## Mo2CaO4 [Imma], substitutional vanadium on the molybdenum site, on 1 of 8 sublattice sites
DFT-HSE06 results
substitution energy E_sub: -2.65 eV

## BaGe3 [I4/mmm], Sr substituting for Ba (12-fold site), 1 in 8
DFT-r2SCAN results
substitution energy E_sub: 0.23 eV